Calculated properties

compound, symmetry, method, formation energy from the elements [eV/atom]
TaBe2, Fd-3m, AM05, -0.19